Mn₂FeGaC in P2/m, N replacing C, on 1 of 6 sublattice sites; DFT (r2SCAN); lattice constant a 3.735 Å; lattice constant b 4.012 Å; lattice constant c 4.011 Å; mean distance from the doped site to its 6 nearest neighbours 1.964 Å; change in volume per atom 0.028 %
Ta₅Mo₂ in R-3m, Zr replacing Ta (next to 4 Mo and 10 Ta), dopant: Zr, 20%; DFT (r2SCAN); lattice constant a 4.674 Å; lattice constant c 19.78 Å; mean distance from the doped site to its 14 nearest neighbours 3.057 Å; change in volume per atom 3.345 %
SrMgCu₂Ga₂ in P-3m1; DFT (r2SCAN); lattice constant a 4.284 Å; lattice constant c 7.362 Å; density 5.372 g/cm³; mean distance to the nearest neighbour 2.671 Å; shortest distance between two atoms 2.483 Å
La₂W₃O₁₂ in C2/c, Cu replacing W (4-fold site), on 1 of 6 sublattice sites; hybrid DFT (HSE06); lattice constant a 8.117 Å; lattice constant b 11.78 Å; lattice constant c 11.47 Å; mean distance from the doped site to its 4 nearest neighbours 2.041 Å; change in volume per atom 0.407 %